First-principles data

| crystal | space group | case | theory | remark | defect formation energy [eV] |
|---|---|---|---|---|---|
| Ta2WMoC4 | Amm2 | neutral C vacancy (next to 2 Mo, 3 Ta and 1 W), 24-atom cell, from the pure elements | r²SCAN | - | 1.43 |
| α-GeTe | - | Ge_Te⁰ defect, under +1.6% of biaxial strain in the (0001) plane, 32-atom cell, Ge-rich | PBEsol | - | 1.36 |
| Mo₂Nb | No. 164 | V_Nb⁰ defect, 27-atom cell, Mo-rich | PBEsol | - | 3.38 |
| Al₃Ni₂Co | No. 65 | V_Ni⁰ defect, 24-atom cell, from the pure elements | PBE | - | 1.00 |
| SnSiGe₂ | No. 160 | Oᵢ⁰ defect, 32-atom cell, from the pure elements | r²SCAN | doubtful: it includes the strain energy of another functional's geometry | -2.55 |
| SnGe | No. 51 | V_Sn⁰ defect, 32-atom cell, Ge-rich | PBE | - | 1.60 |
| Mo₂SBr₂ | No. 63 | Moᵢ⁰ defect, 30-atom cell, from the pure elements | r2SCAN+rVV10 | - | 3.55 |
| Ga3AlAs4 | Pm | neutral Al-on-As antisite (site 6 of 8), 32-atom cell, from the pure elements | PET-MAD-S 1.6 (machine-learned potential) | - | 3.38 |
| Ni₂RuSi₆ | No. 71 | Ruᵢ⁰ defect, 36-atom cell, from the pure elements | r²SCAN | doubtful: it includes the strain energy of another functional's geometry | -0.33 |
| Al5P3Sb2 | I-4m2 | neutral Al vacancy (site 1 of 3), 30-atom cell, from the pure elements | PBEsol | - | 2.75 |
| VZrSi | No. 129 | Vac_V⁰ defect, 24-atom cell, from the pure elements | LDA | doubtful: it includes the strain energy of another functional's geometry | 3.20 |
| Au₂SrO₄ | No. 88 | V_Sr⁰ defect, 28-atom cell, from the pure elements | optB88-vdW | doubtful: it includes the strain energy of another functional's geometry | 9.90 |
| Na₂H | No. 164 | Hᵢ⁰ defect, 27-atom cell, H-rich | optB88-vdW | doubtful: it includes the strain energy of another functional's geometry | -0.22 |
| TiMoN | P31m | neutral N vacancy (site 2 of 2), 27-atom cell, from the pure elements | LDA | doubtful: it includes the strain energy of another functional's geometry | 4.96 |
| BiSbSeTe₂ | No. 2 | V_Sb⁰ defect, 30-atom cell, from the pure elements | r2SCAN+D4 | doubtful: it includes the strain energy of another functional's geometry | 2.26 |
| Al₂AsSb | No. 115 | V_Al⁰ defect (next to 2 As and 2 Sb), 32-atom cell, from the pure elements | PBE+D3(BJ) | doubtful: it includes the strain energy of another functional's geometry | 3.03 |